* surface-hydroxylated (0001) α-Al2O3 (areal density of bridging OH = 15.3 nm⁻²), Cl atom (bonded to Al; accepting an H bond from O; Cl-Al 2.15 Å; one of 2 alike) of intact adsorbed Al2Cl6, coverage 0.73 per nm²: r2SCAN on r2SCAN+rVV10 geometries (remark: partly dissociated, with a bond stretched by over 18%) Bader charge on Cl in the ground state -0.81 e, Bader charge of Cl with the core hole (hole charge included) 0.01 e, change in adsorbate Bader electron population from the ground state to the core-hole state (overestimates electron transfer) 0.08, initial-state Cl 2p3/2 CLS range over like atoms (max − min) 0.06 eV